Hg3TeS2 (space group C2) (on the lattice of Cd3TeS2) was studied in optB88-vdW, where its calculated band gap Eg equals 0.47 eV.
ordered TiS0.5Se1.5 (space group Pm) (+1.5% axial strain in the [100] direction) was studied in HSE06+D3(BJ), where its calculated band gap Eg equals 0.00 eV.
SrPbHf2O6 (space group Imm2) (with the lattice vectors of BaPbHf2O6) was studied in HSE, where its calculated band gap Eg equals 4.76 eV.
CuScCl4 (space group I-4) was studied in evGW0@PBEsol, where its calculated band gap Eg equals 5.35 eV.
Within r²SCANh, θ-Al2O3 (space group C2/m) is found to have a calculated band gap Eg of 6.46 eV. In the lab, it shows a band gap of 7.4 eV (θ).
ordered AgBTe0.5SSe0.5 (space group C2) ((001)-plane biaxial strain: +3.6%) was studied in MN15-L, where its calculated band gap Eg equals 1.70 eV.
Ni3Si (space group Pm-3m) (+2% uniaxial strain along [110], other dimensions held) was studied in HSE, where its calculated band gap Eg equals 0.00 eV. As measured, unstrained Ni3Si (Pm-3m) has a band gap of 0 eV (metallic, no gap).
Within r²SCAN, BaMgAsBr (space group P4/nmm) ((110)-plane biaxial strain: -1%) is found to have a calculated band gap Eg of 1.60 eV.
Within HISS, VFeSb (space group P63/mmc) (-1.5% axial strain in the [1-100] direction) is found to have a calculated band gap Eg of 0.00 eV.
Within HSE, Si3C (space group P-4m2) ((001)-plane biaxial strain: +0.8%) is found to have a calculated band gap Eg of 0.00 eV.
Within HSE06+D3, HOF (space group P212121) is found to have a calculated band gap Eg of 6.44 eV.
Y4RuCo (space group I422) was studied in MS0, where its calculated band gap Eg equals 0.00 eV.
Within DFT-LDA, ordered ScSi0.5Ge0.5Se3 (space group R3) ((0001)-plane biaxial strain: -1.5%) is found to have a calculated band gap Eg of 0.75 eV.
Within rev-vdW-DF2, Nb4V2CN5 (space group P3m1) is found to have a calculated band gap Eg of 0.00 eV.
LiH3O2 (space group C2/m) was studied in HSE06+D3, where its calculated band gap Eg equals 6.85 eV.
Within HSE, BaSr3Pd (space group Pm-3m) is found to have a calculated band gap Eg of 0.00 eV.
Within HSE, β-cristobalite-type GeO2 (space group I-42d) is found to have a calculated band gap Eg of 5.86 eV. In the lab, GeO2 (rutile, P42/mnm) shows a band gap of 4.68 eV.
ordered Hf0.5Zr0.5Rh3 (space group P4/mmm) was studied in HISS+SOC, where its calculated band gap Eg equals 0.00 eV.
ordered Mg0.25Cd0.25Zn0.5O (space group P-42m) was studied in evGW0@r²SCAN, where its calculated band gap Eg equals 2.54 eV.
Within vdW-DF-cx, Na2LiSb (space group F-43m) is found to have a calculated band gap Eg of 0.85 eV.
Within HSE, LiHfRhPb (space group F-43m) is found to have a calculated band gap Eg of 1.62 eV.
Fe3PdO (space group Pm-3m) (on the lattice of Fe3PdN) was studied in GGA-PBEsol, where its calculated band gap Eg equals 0.00 eV.
Within HSE, RbBa2TlI6 (space group R3) is found to have a calculated band gap Eg of 4.79 eV.
Within r²SCAN+D3(BJ), Zr2PdAl3 (space group R-3m) is found to have a calculated band gap Eg of 0.00 eV.
Within r²SCAN+rVV10, 1T-SnSe2 (space group P-3m1) is found to have a calculated band gap Eg of 0.90 eV. In the lab, SnSe2 (P-3m1) shows a band gap of 1.0 eV.
Within HSE, MnCr2Te4 (space group P-1) (remark: doubtful) is found to have a calculated band gap Eg of 0.54 eV.
Within TPSSh, In2AlAsSb2 (space group I-4m2) (+4.5% biaxial strain in the (001) plane) (remark: doubtful: the gap is so narrow that the bands may be crossed or inverted) is found to have a calculated band gap Eg of 0.08 eV.
Na2SeO4 (space group I-42m) was studied in HSE, where its calculated band gap Eg equals 5.84 eV.
Within optB86b-vdW, HfVC (space group Pmn21) is found to have a calculated band gap Eg of 0.00 eV.
Within optPBE-vdW, ZrTa2C (space group Cmmm) ((001)-plane biaxial strain: +2%) is found to have a calculated band gap Eg of 0.00 eV.
Within GGA-PBEsol, NaTlS (space group P3m1) is found to have a calculated band gap Eg of 1.48 eV.
Within r²SCAN, ordered Ba0.5Sr0.5SO4 (space group R-3) (with the lattice vectors of BaSrSe2O8) is found to have a calculated band gap Eg of 6.32 eV.